DFT results

- Sr4MgO5 in I4/mmm: TPSS calculated band gap 3.24 eV
- α-trizinc diphosphide, -2% biaxial strain in the (001) plane: DFT-HSE06 calculated band gap 1.12 eV [measured: unstrained Zn3P2 (P42/nmc): band gap 1.5 eV (300 K, direct)]
- MgAlB₄ in P6/mmm: DFT-r2SCAN calculated band gap 0.00 eV [measured: MgAlB4 (phase not stated): band gap 0 eV (a metal, no gap)]
- Ba2CaAs2 in Ibam: DFT-HSE06 calculated band gap 1.19 eV